cubic CdCu in Pm-3m
functional: r²SCAN+rVV10
degree of current spin polarization (negative when minority-spin dominated): 0.00 %
rms group velocity of electrons at the Fermi energy: 14.72 10⁵ m/s
minimum plasma frequency over all directions: 9.50 eV
ρ0λ: 8.1 10⁻¹⁶ Ω m²
minimum ρλ over the transport axes: 8.1 10⁻¹⁶ Ω m²
worst-axis ρλ product: 8.1 10⁻¹⁶ Ω m²

hexagonal NaS2SeY2 in P6_3/mmc
functional: r2SCAN meta-GGA
degree of current spin polarization (negative when minority-spin dominated): 0.00 %
minimum plasma frequency over all directions: 1.00 eV
max. eigenvalue of the ωp tensor: 3.36 eV
ρ0λ: 28.9 10⁻¹⁶ Ω m²
minimum ρλ over the transport axes: 20.2 10⁻¹⁶ Ω m²
worst-axis ρλ product: 205.9 10⁻¹⁶ Ω m²

cubic CoSnW in F-43m
functional: r2SCAN meta-GGA
degree of current spin polarization (negative when minority-spin dominated): 93 %
minimum plasma frequency over all directions: 2.91 eV
max. eigenvalue of the ωp tensor: 2.91 eV
ρ0λ: 13.0 10⁻¹⁶ Ω m²
minimum ρλ over the transport axes: 13.0 10⁻¹⁶ Ω m²
worst-axis ρλ product: 13.0 10⁻¹⁶ Ω m²

hexagonal Sn3Ti3V2 in P6_3/mcm
functional: r2SCAN meta-GGA
degree of current spin polarization (negative when minority-spin dominated): 0.00 %
minimum plasma frequency over all directions: 1.19 eV
max. eigenvalue of the ωp tensor: 2.28 eV
ρ0λ: 39.0 10⁻¹⁶ Ω m²
minimum ρλ over the transport axes: 21.4 10⁻¹⁶ Ω m²
worst-axis ρλ product: 66.1 10⁻¹⁶ Ω m²

tetragonal Al2GaMg in P4/mmm
functional: r²SCAN+rVV10
degree of current spin polarization (negative when minority-spin dominated): 0.00 %
rms group velocity of electrons at the Fermi energy: 14.18 10⁵ m/s
minimum plasma frequency over all directions: 9.69 eV
ρ0λ: 7.6 10⁻¹⁶ Ω m²
minimum ρλ over the transport axes: 7.6 10⁻¹⁶ Ω m²
worst-axis ρλ product: 7.7 10⁻¹⁶ Ω m²

CdIn in P4/mmm
functional: r²SCAN+rVV10
degree of current spin polarization (negative when minority-spin dominated): 0.00 %
rms group velocity of electrons at the Fermi energy: 16.07 10⁵ m/s
minimum plasma frequency over all directions: 9.83 eV
ρ0λ: 7.3 10⁻¹⁶ Ω m²
minimum ρλ over the transport axes: 6.8 10⁻¹⁶ Ω m²
worst-axis ρλ product: 8.5 10⁻¹⁶ Ω m²

tetragonal Mo2Ru in I4/mmm
functional: r2SCAN meta-GGA
degree of current spin polarization (negative when minority-spin dominated): 0.00 %
minimum plasma frequency over all directions: 5.92 eV
max. eigenvalue of the ωp tensor: 6.97 eV
ρ0λ: 6.2 10⁻¹⁶ Ω m²
minimum ρλ over the transport axes: 5.5 10⁻¹⁶ Ω m²
worst-axis ρλ product: 8.4 10⁻¹⁶ Ω m²

monoclinic Lu3S2Se2 in C2/m
functional: r²SCAN+rVV10
degree of current spin polarization (negative when minority-spin dominated): 0.00 %
rms group velocity of electrons at the Fermi energy: 7.11 10⁵ m/s
minimum plasma frequency over all directions: 2.91 eV
ρ0λ: 28.7 10⁻¹⁶ Ω m²
minimum ρλ over the transport axes: 19.8 10⁻¹⁶ Ω m²
worst-axis ρλ product: 39.8 10⁻¹⁶ Ω m²

trigonal AcBi2Mg2 in P-3m1
functional: r²SCAN+rVV10
degree of current spin polarization (negative when minority-spin dominated): 0.00 %
rms group velocity of electrons at the Fermi energy: 6.16 10⁵ m/s
minimum plasma frequency over all directions: 1.29 eV
ρ0λ: 24.3 10⁻¹⁶ Ω m²
minimum ρλ over the transport axes: 17.1 10⁻¹⁶ Ω m²
worst-axis ρλ product: 155.6 10⁻¹⁶ Ω m²

KTlSn2O6 in Fm-3m
functional: r²SCAN+rVV10
degree of current spin polarization (negative when minority-spin dominated): 0.00 %
rms group velocity of electrons at the Fermi energy: 2.66 10⁵ m/s
minimum plasma frequency over all directions: 2.87 eV
ρ0λ: 19.6 10⁻¹⁶ Ω m²
minimum ρλ over the transport axes: 19.6 10⁻¹⁶ Ω m²
worst-axis ρλ product: 19.6 10⁻¹⁶ Ω m²

trigonal AuBi2 in P-3m1
functional: r²SCAN+rVV10
degree of current spin polarization (negative when minority-spin dominated): 0.00 %
rms group velocity of electrons at the Fermi energy: 11.45 10⁵ m/s
minimum plasma frequency over all directions: 6.66 eV
ρ0λ: 10.6 10⁻¹⁶ Ω m²
minimum ρλ over the transport axes: 9.8 10⁻¹⁶ Ω m²
worst-axis ρλ product: 12.7 10⁻¹⁶ Ω m²

Ta5Ge3 in I4/mcm
functional: r2SCAN meta-GGA
degree of current spin polarization (negative when minority-spin dominated): 0.00 %
minimum plasma frequency over all directions: 3.75 eV
max. eigenvalue of the ωp tensor: 4.03 eV
ρ0λ: 17.1 10⁻¹⁶ Ω m²
minimum ρλ over the transport axes: 16.4 10⁻¹⁶ Ω m²
worst-axis ρλ product: 18.7 10⁻¹⁶ Ω m²

orthorhombic Sc2Zr in Cmcm
functional: r2SCAN meta-GGA
degree of current spin polarization (negative when minority-spin dominated): -35 %
minimum plasma frequency over all directions: 2.08 eV
max. eigenvalue of the ωp tensor: 3.53 eV
ρ0λ: 16.4 10⁻¹⁶ Ω m²
minimum ρλ over the transport axes: 10.4 10⁻¹⁶ Ω m²
worst-axis ρλ product: 29.3 10⁻¹⁶ Ω m²

Ag3Sn in P63/mmc
functional: r²SCAN+rVV10
degree of current spin polarization (negative when minority-spin dominated): 0.00 %
rms group velocity of electrons at the Fermi energy: 10.77 10⁵ m/s
minimum plasma frequency over all directions: 6.23 eV
ρ0λ: 13.2 10⁻¹⁶ Ω m²
minimum ρλ over the transport axes: 11.9 10⁻¹⁶ Ω m²
worst-axis ρλ product: 14.0 10⁻¹⁶ Ω m²

Sn3As2 in R-3m
functional: r2SCAN meta-GGA
degree of current spin polarization (negative when minority-spin dominated): 0.00 %
minimum plasma frequency over all directions: 4.76 eV
max. eigenvalue of the ωp tensor: 5.64 eV
ρ0λ: 19.7 10⁻¹⁶ Ω m²
minimum ρλ over the transport axes: 16.1 10⁻¹⁶ Ω m²
worst-axis ρλ product: 22.1 10⁻¹⁶ Ω m²

YBeGe2 in Cmcm
functional: r²SCAN+rVV10
degree of current spin polarization (negative when minority-spin dominated): 0.00 %
rms group velocity of electrons at the Fermi energy: 8.69 10⁵ m/s
minimum plasma frequency over all directions: 2.30 eV
ρ0λ: 14.8 10⁻¹⁶ Ω m²
minimum ρλ over the transport axes: 8.0 10⁻¹⁶ Ω m²
worst-axis ρλ product: 58.1 10⁻¹⁶ Ω m²

PtAu4 in I4/mmm
functional: r2SCAN meta-GGA
degree of current spin polarization (negative when minority-spin dominated): 0.00 %
minimum plasma frequency over all directions: 7.07 eV
max. eigenvalue of the ωp tensor: 7.40 eV
ρ0λ: 9.8 10⁻¹⁶ Ω m²
minimum ρλ over the transport axes: 9.4 10⁻¹⁶ Ω m²
worst-axis ρλ product: 10.7 10⁻¹⁶ Ω m²

A15 SbTi3
functional: r2SCAN meta-GGA
degree of current spin polarization (negative when minority-spin dominated): 15 %
minimum plasma frequency over all directions: 2.90 eV
max. eigenvalue of the ωp tensor: 2.90 eV
ρ0λ: 19.6 10⁻¹⁶ Ω m²
minimum ρλ over the transport axes: 19.6 10⁻¹⁶ Ω m²
worst-axis ρλ product: 19.6 10⁻¹⁶ Ω m²

tetragonal AsSiTa in P4/nmm
functional: r2SCAN meta-GGA
degree of current spin polarization (negative when minority-spin dominated): 0.00 %
minimum plasma frequency over all directions: 2.59 eV
max. eigenvalue of the ωp tensor: 3.05 eV
ρ0λ: 31.2 10⁻¹⁶ Ω m²
minimum ρλ over the transport axes: 28.6 10⁻¹⁶ Ω m²
worst-axis ρλ product: 32.8 10⁻¹⁶ Ω m²

cubic BaKNb2O6 in Fm-3m
functional: r2SCAN meta-GGA
degree of current spin polarization (negative when minority-spin dominated): 0.00 %
minimum plasma frequency over all directions: 3.83 eV
max. eigenvalue of the ωp tensor: 3.83 eV
ρ0λ: 21.1 10⁻¹⁶ Ω m²
minimum ρλ over the transport axes: 21.1 10⁻¹⁶ Ω m²
worst-axis ρλ product: 21.1 10⁻¹⁶ Ω m²

trigonal In5SnTe6 in P-3m1
functional: r2SCAN meta-GGA
degree of current spin polarization (negative when minority-spin dominated): 0.00 %
minimum plasma frequency over all directions: 3.86 eV
max. eigenvalue of the ωp tensor: 4.23 eV
ρ0λ: 21.2 10⁻¹⁶ Ω m²
minimum ρλ over the transport axes: 19.7 10⁻¹⁶ Ω m²
worst-axis ρλ product: 22.1 10⁻¹⁶ Ω m²

tetragonal Sc3Ta2Ti in P4mm
functional: r2SCAN meta-GGA
degree of current spin polarization (negative when minority-spin dominated): 0.00 %
minimum plasma frequency over all directions: 1.06 eV
max. eigenvalue of the ωp tensor: 3.63 eV
ρ0λ: 14.7 10⁻¹⁶ Ω m²
minimum ρλ over the transport axes: 10.3 10⁻¹⁶ Ω m²
worst-axis ρλ product: 106.4 10⁻¹⁶ Ω m²

cubic Ga5O8Zn in F-43m
functional: r2SCAN meta-GGA
degree of current spin polarization (negative when minority-spin dominated): 0.00 %
minimum plasma frequency over all directions: 2.99 eV
max. eigenvalue of the ωp tensor: 2.99 eV
ρ0λ: 37.5 10⁻¹⁶ Ω m²
minimum ρλ over the transport axes: 37.5 10⁻¹⁶ Ω m²
worst-axis ρλ product: 37.5 10⁻¹⁶ Ω m²

rhombohedral Po2Te3 in R-3m
functional: r²SCAN+rVV10
degree of current spin polarization (negative when minority-spin dominated): 0.00 %
rms group velocity of electrons at the Fermi energy: 15.73 10⁵ m/s
minimum plasma frequency over all directions: 9.97 eV
ρ0λ: 7.2 10⁻¹⁶ Ω m²
minimum ρλ over the transport axes: 7.0 10⁻¹⁶ Ω m²
worst-axis ρλ product: 7.8 10⁻¹⁶ Ω m²

hexagonal B4HfLu in P6/mmm
functional: r2SCAN meta-GGA
degree of current spin polarization (negative when minority-spin dominated): 0.00 %
minimum plasma frequency over all directions: 5.57 eV
max. eigenvalue of the ωp tensor: 5.79 eV
ρ0λ: 12.5 10⁻¹⁶ Ω m²
minimum ρλ over the transport axes: 12.0 10⁻¹⁶ Ω m²
worst-axis ρλ product: 13.5 10⁻¹⁶ Ω m²

hexagonal GeNi2Sr in P6_3/mmc
functional: DFT (PBEsol)
degree of current spin polarization (negative when minority-spin dominated): 0.00 %
ratio of the second-smallest to the smallest plasma frequency: 3.6

ReB2-type tungsten diboride
functional: r2SCAN meta-GGA
degree of current spin polarization (negative when minority-spin dominated): 0.00 %
minimum plasma frequency over all directions: 2.93 eV
max. eigenvalue of the ωp tensor: 4.42 eV
ρ0λ: 27.5 10⁻¹⁶ Ω m²
minimum ρλ over the transport axes: 18.0 10⁻¹⁶ Ω m²
worst-axis ρλ product: 37.3 10⁻¹⁶ Ω m²

trigonal Au2CuZn3 in P-3m1
functional: r2SCAN meta-GGA
degree of current spin polarization (negative when minority-spin dominated): 0.00 %
minimum plasma frequency over all directions: 8.42 eV
max. eigenvalue of the ωp tensor: 8.95 eV
ρ0λ: 8.9 10⁻¹⁶ Ω m²
minimum ρλ over the transport axes: 8.6 10⁻¹⁶ Ω m²
worst-axis ρλ product: 9.4 10⁻¹⁶ Ω m²

TiTaN2 in P63/mmc
functional: r2SCAN meta-GGA
degree of current spin polarization (negative when minority-spin dominated): 11 %
minimum plasma frequency over all directions: 3.95 eV
max. eigenvalue of the ωp tensor: 4.89 eV
ρ0λ: 10.8 10⁻¹⁶ Ω m²
minimum ρλ over the transport axes: 8.2 10⁻¹⁶ Ω m²
worst-axis ρλ product: 12.9 10⁻¹⁶ Ω m²

cubic Al15Si4 in I-43d
functional: r2SCAN meta-GGA
degree of current spin polarization (negative when minority-spin dominated): 0.00 %
minimum plasma frequency over all directions: 6.00 eV
max. eigenvalue of the ωp tensor: 6.00 eV
ρ0λ: 11.1 10⁻¹⁶ Ω m²
minimum ρλ over the transport axes: 11.1 10⁻¹⁶ Ω m²
worst-axis ρλ product: 11.1 10⁻¹⁶ Ω m²

rhombohedral HMoS in R3m
functional: r2SCAN meta-GGA
degree of current spin polarization (negative when minority-spin dominated): 0.00 %
minimum plasma frequency over all directions: 2.09 eV
max. eigenvalue of the ωp tensor: 4.46 eV
ρ0λ: 14.7 10⁻¹⁶ Ω m²
minimum ρλ over the transport axes: 10.9 10⁻¹⁶ Ω m²
worst-axis ρλ product: 52.3 10⁻¹⁶ Ω m²

cubic TaO2 (tantalum dioxide) in Fm-3m
functional: r2SCAN meta-GGA
degree of current spin polarization (negative when minority-spin dominated): 100 %
minimum plasma frequency over all directions: 1.90 eV
max. eigenvalue of the ωp tensor: 1.90 eV
ρ0λ: 27.8 10⁻¹⁶ Ω m²
minimum ρλ over the transport axes: 27.8 10⁻¹⁶ Ω m²
worst-axis ρλ product: 27.8 10⁻¹⁶ Ω m²